Simulation summary

Q: What does r²SCAN+rVV10 give for the reaction H* + H* → H2(g) (recombinative desorption) at two top atoms that surface each other across a trough (Ge-H and Ge-H) on H-covered Si(110) (1.25 nm² supercell) (remark: not checked against measurements)?
A: The reaction energy including product desorption is 1.74 eV, the reaction energy to the adsorbed products, before desorption is 1.72 eV and the E_des (product) is 0.02 eV.

Q: What does RPBE//rev-vdW-DF2 give for the reaction W(Cp)* + H* → W* + CpH* on W(110) (remark: this method puts whole depositions too far uphill)?
A: The surface reaction energy ΔE, each adsorbate in its own cell is 1.14 eV.

Q: What does rev-vdW-DF2//r²SCAN+rVV10 give for the reaction [C4H9S]* + HfCl4 → Cl* + [C4H9S]HfCl3 at a full inhibitor layer of butanethiol (bound by BuSH → C4H9S* + ½ H2; 5.4 per nm²) on clean (111) facet of Pt (surface cell area 1.67 nm²) (remark: not checked against measurements; the separated products may be too high)?
A: The overall energy change of reaction from isolated reactants to isolated products is 1.67 eV.

Q: What does r²SCAN+rVV10 give for the reaction N-H* + WCl5 → N-WCl4* + HCl at a full inhibitor layer of acetic acid (bound by AcOH + NH2* → C2H3O2* + NH3; 4.3 per nm²), less one molecule per cell, on amorphous Si3N4 surface with 4.3 NH2 nm⁻² and 4.3 NH nm⁻² (surface cell area 1.16 nm²) (remark: not checked against measurements; its edge-sharing tetrahedra may be unusually reactive; one patch of a glass that a learned potential made; the slab has a lower form)?
A: The overall energy change of reaction from isolated reactants to isolated products is -0.55 eV.

Q: What does rev-vdW-DF2 give for the reaction Rh(EtCp)(chd)* + O* → Rh(cyclo[CH2CHCHCHCHCH])(EtCp)* + OH* on Rh(111) (chd: 1,3-cyclohexadiene) (remark: this method puts whole depositions too far uphill)?
A: The surface reaction energy ΔE, each adsorbate in its own cell is -1.97 eV.

Task: estimate the rev-vdW-DF2//r²SCAN+rVV10 result for the reaction OH* + EtSH → SEt* + H2O (surface group's replacement) on hydroxylated monoclinic-phase ZrO2 (-111), bridging OH site density 4.5 per nm² (1.33 nm² supercell) (remark: not checked against measurements; the product isn't quite the equation's).
Answer: reaction energy after desorption of the gaseous product, relative to the separated reactants -0.17 eV, reaction energy from separated reactants to adsorbed products, before desorption -1.14 eV and E_des (product) 0.97 eV

Q: What does optB88-vdW//r²SCAN+rVV10 give for the reaction [C4H9S]* + WCl5 → Cl* + [C4H9S]WCl4 at a full inhibitor layer of butanethiol (bound by BuSH → C4H9S* + ½ H2; 5.6 per nm²) on clean TiN(100) surface (surface cell area 1.78 nm²) (remark: not checked against measurements; in the adsorbed product the ligand only bridges to the surface; other bonds change too; the reference layer relaxed to a lower form)?
A: The final-state energy with products adsorbed, relative to reactants at infinite separation is 0.37 eV.

Task: estimate the rev-vdW-DF2 result for the decomposition of surface-bound CH2C(O)O to surface-bound CHC(O)O and hydrogen adatom on Ir(111) (remark: not checked against measurements).
Answer: surface reaction energy ΔE, each adsorbate in its own cell 0.13 eV

Q: What does optB88-vdW//rev-vdW-DF2 give for the surface dissociation step CH3CH(CH3)NC(CH3)N* + * → CH3C(CH3)NC(CH3)N* + H* on Co/Si-terminated CoSi(100) (remark: not checked against measurements)?
A: The surface reaction energy ΔE, each adsorbate in its own cell is 0.48 eV.

Q: What does RPBE//rev-vdW-DF2 give for CH2C(C)O* → CH2* + CCO* on Ru(10-11) (remark: not checked against measurements)?
A: The surface reaction energy ΔE, each adsorbate in its own cell is -0.56 eV.

Task: estimate the optB88-vdW//r²SCAN+rVV10 result for the reaction [C6H6N]* + MoO2Cl2 → Cl* + [C6H6N]MoO2Cl* at a full inhibitor layer of aniline (bound by aniline → C6H6N* + H*; 4.5 per nm²) on clean C54-TiSi2(001) (surface cell area 1.57 nm²) (remark: not checked against measurements; the slab has a lower form).
Answer: final-state energy with products adsorbed, relative to reactants at infinite separation -1.51 eV and overall energy change of reaction from isolated reactants to isolated products 1.52 eV

Task: estimate the rev-vdW-DF2//r²SCAN+rVV10 result for the reaction OH* + Si(nBu)(OH)3 → C4H11O3Si* + H2O (Si(nBu)(OH)3 = butyltrihydroxysilane) on a-Al2O3 (7.2 OH/nm²) (surface cell area 1.11 nm²) (remark: not checked against measurements; one patch of a glass that a learned potential made; the slab has a lower form).
Answer: final-state energy with products adsorbed, relative to reactants at infinite separation -1.11 eV, overall energy change of reaction from isolated reactants to isolated products -0.24 eV and byproduct desorption energy, E_des 0.87 eV

Task: estimate the rev-vdW-DF2 result for the surface dissociation step SiCl2I* + * → SiClI* + Cl* on Ni/Si-terminated NiSi(111) (remark: not checked against measurements; the surface itself rearranges; a bond is so stretched that an adsorbate may be little more than its pieces).
Answer: surface reaction energy ΔE, each adsorbate in its own cell -0.68 eV

Q: What does r²SCAN+rVV10//rev-vdW-DF2 give for C2H4* → 2 CH2* on Al/Sc-terminated Al3Sc(111) (remark: not checked against measurements)?
A: The surface reaction energy ΔE, each adsorbate in its own cell is -0.67 eV.

Task: estimate the optB88-vdW//rev-vdW-DF2 result for SiBrCl2* → SiCl2* + Br* on the Si-terminated NbSi2(10-12) surface (remark: not checked against measurements).
Answer: surface reaction energy ΔE, each adsorbate in its own cell -0.39 eV

Q: What does r²SCAN+rVV10//rev-vdW-DF2 give for the surface reaction H2_ads + I_ads → HI_ads + H_ads on Cu(111) (remark: not checked against measurements)?
A: The surface reaction energy ΔE, each adsorbate in its own cell is 1.26 eV.